1. t-ZrO₂ (001) slab in vacuum (P42/nmc, 6 cation layers), orientation given for a 3.6 × 3.6 × 5.2 Å bulk cell, each surface carrying 1 adsorbed NH₃ per 26 Å²: r2SCAN+rVV10 (remark: not checked against measurements) energy of the parent bulk crystal relative to the bulk monoclinic (P21/c) phase 60.9 meV per cation
2. t-HfO₂ (001) slab in vacuum (P42/nmc, 6 cation layers), orientation given for a 3.6 × 3.6 × 5.2 Å bulk cell, each surface carrying 1 adsorbed HF per 25 Å²: PBEsol on r2SCAN+rVV10 geometries (remark: not checked against measurements) energy of the parent bulk crystal relative to the bulk monoclinic (P21/c) phase 134.8 meV per cation
3. t-Hf₀.₅Zr₀.₅O₂ (001) slab in vacuum (P42/nmc, 4 cation layers), Miller indices referred to a 3.6 × 3.6 × 5.2 Å cell, alternating Hf and Zr planes, 2 H₂O adsorbed per 26 Å² cell on each surface: one-shot HSE06 on r2SCAN+rVV10 orbitals and geometries (remark: not checked against measurements) energy of the parent bulk crystal relative to the bulk monoclinic (P21/c) phase 125.5 meV per cation